Calculated properties

According to HSE06, Nb1 Ti5 (P6/mmm) has an atomic volume of 17.2 Å^3/atom.